compound; system; functional; remark; result
amorphous InGaZnO4 of low density (5.53 g/cm³); "O atom (bonded to 1 Ga and 3 Zn; 3.72 Å from the defect) at an O vacancy holding two H (charge +2; as one H on metal and a hydroxyl; the missing O was bonded to 1 In and 2 Ga; nearest metals Ga at 1.7 Å, In at 2.2 Å, Ga at 2.5 Å, Zn at 3.0 Å and Ga at 3.5 Å)"; r²SCAN; "such values missed their lab check; a learned potential made the glass"; "¹⁷O quadrupolar coupling constant C_Q -1.18 MHz; EFG tensor asymmetry 0.66"
a free-standing (010) film of 6 cation layers cut from polar orthorhombic (Pca21) ZrO2; polar axis c, with 1 × (O replaced by 2 Cl) on each face per 27 Å² cell; PBEsol on r²SCAN+rVV10 geometries; not checked against measurements; "surface energy per unit area (mean of both faces, relative to the crystal and free HCl and H2O at 0 K) 0.86 J m-2; energy with respect to the bulk monoclinic (P21/c) phase and isolated HCl and H2O molecules at 0 K 292.8 meV per cation; energy of the parent bulk crystal relative to the bulk monoclinic (P21/c) phase 52.3 meV per cation; energy of the exchange reaction between the bare film and HCl, evolving H2O, per O replaced by 2 Cl (negative if exothermic) -1.417 eV; magnitude of the vacuum-level offset between the two faces 0.00 eV"
clean W(110) surface; O atom (bonded to 3 W of the surface) of reacted NO (split into N (on W) and O (on W)), coverage = 0.88/nm2; r²SCAN ΔSCF on r²SCAN+rVV10 geometries; "not checked against measurements; other products may be lower"; "O 1s CLS relative to O coordinated to 2 H in an isolated H2O molecule, with the pre-adsorption surface work function added -4.42 eV; initial-state component of the O 1s XPS chemical shift with respect to O coordinated by 2 H in gaseous H2O, after addition of the adsorbate-free substrate's work function 1.50 eV; core-hole screening part of ΔEB(O 1s) relative to O coordinated by 2 H in H2O(g), with the adsorbate-free work function Φ added -5.92 eV"
CFCOH(ads) → CFCO(ads) + H(ads) on the Ru(0001) surface; -; harmonic transition-state theory on optB88-vdW//rev-vdW-DF2; the same calculation in rev-vdW-DF2 missed its lab check on barriers; "log10 of the forward rate constant in s⁻¹ at 200 °C 2.5; log10 of the forward rate constant in s⁻¹ at 300 °C 4.4; log10 of the forward rate constant in s⁻¹ at 400 °C 5.7; lg(k_rev/s⁻¹) at 300 °C, site-normalised, unit coverages 1.7; log10 of the reactive sticking probability at 300 °C 0.0"